When Bi$_{3}$O$_{4}$F$_{2}$ in P4$_{2}$/mnm, tetragonal (element: Bi) is calculated with r2SCAN, with a core hole, the average Bi 4f7/2 binding energy (core-hole method) is 157.11 eV and the largest Bi 4f7/2 core-level shift between any two sites is 0.41 eV.